| Compound | Space group | Functional | Reflectivity for light of wavelength 450 nm [%] | Reflectivity for light of wavelength 550 nm [%] | Reflectivity for light of wavelength 633 nm [%] | Reflectivity for light of wavelength 650 nm [%] |
|---|---|---|---|---|---|---|
| YPd₆Ge | P4/mmm | r2SCAN | 56 | 57 | 57 | 57 |
| Ta2RuPt | P4/mmm | r2SCAN | 57 | 55 | 50 | 49 |